| formula | symmetry | system | theory | remark | result |
|---|---|---|---|---|---|
| amorphous 3:1:2 indium-gallium-zinc oxide | - | Zn atom (bonded to 4 O at 1.92 to 2.04 Å), defect-free, quenched sample 1 | r2SCAN | such values missed their lab check; a learned potential made the glass | nuclear quadrupole coupling constant C_Q of ⁶⁷Zn 16.2 MHz; asymmetry parameter η of the electric field gradient tensor 0.35 |
| glassy In2O3 | - | In atom (neighbours O at 2.06, 2.14 and 2.17 Å; H at 1.78 and 2.20 Å; nearest metal In at 3.35 Å; 1.78 Å from the defect) at an O vacancy holding two H (charge 0; as two H on metals; the missing O was bonded to 4 In; nearest metals In at 2.0 Å, In at 2.1 Å, In at 2.9 Å, In at 3.2 Å and In at 3.6 Å) | LAK ΔSCF on r2SCAN geometries | not checked against measurements; a learned potential made the glass; the structure isn't a minimum in HSE06 | ΔE_B(In 3d) with respect to the pristine-film In average 0.33 eV |
| amorphous SiO2 film surface with an areal OH density of 4.1/nm² | - | reaction O-H* + InMe3 → O-InMe2* + CH4 (InMe3 = trimethylindium), 1.45 nm² cell | HSE06-D3(BJ)//r2SCAN+rVV10 | r2SCAN+rVV10 missed its lab check on barriers; one patch of a glass that a learned potential made; the slab has a lower form | activation barrier from the adsorbed state 0.23 eV; energy of the transition state with respect to the separated reactants -0.57 eV |
| third TS of HF2⁻-induced Si–N bond scission in aqueous Si(NH2)3-NHSi(NH2)3 (a molecular model of silicon nitride) | - | 3 further explicit waters, etchant at 1 mol/L, associative path; at this point: H transfer | B3LYP-D4/C-PCM | - | Si–N distance to the leaving group 1.886 Å; unsigned wavenumber of the imaginary mode 1017 cm⁻¹ |
| substitutional chlorine impurity (Cl_O) in an amorphous oxide of Ga and Zn in the atomic ratio 1:5 | - | at an O site originally bonded to Zn at 1.90 Å, Zn at 1.95 Å, Zn at 1.99 Å, Zn at 2.06 Å, Fermi level at the conduction band minimum, against ½Cl2 and ½O2 | HSE06 | a learned potential made the glass; not checked against measurements; one site in one model; includes a lasting rearrangement of the glass | formation energy of the defect in the -1 charge state 2.82 eV |
| cristobalite-like GeSe2 | I-42d | interstitial O | r2SCAN+rVV10 with HSE06 band edges | a lower state may be missing; such peaks were too low in GaN | emission peak energy for radiative hole capture in charge state -2 0.64 eV |
| short-circuited NbN(111)/AlN(0001)/NbN(111) capacitor with a wurtzite film and Nb-terminated electrodes | - | 8 cation planes thick, rock-salt NbN strained to fit the film, abrupt single-domain model | r2SCAN+rVV10 | this method missed its lab check; an electrode reconstructed; includes any change in the interface's bonding | switching-induced shift of the electron injection barrier (P away from minus toward the electrode) 0.53 eV; thick-film-scaled change in the interfacial barrier E_C − E_F on ferroelectric switching (P away from minus toward the electrode) 0.54 eV; effective screening length λ_eff 0.018 Å |
| gas-phase ion-pair formation e⁻ + EtOH → CH2CH2OH⁺ (rearranged) + H⁻ + e⁻ | - | parent molecule: ethanol | ωB97M-V//ωB97X-D3(BJ) | not checked against measurements | thermochemical reaction threshold ΔE(0 K) 9.83 eV |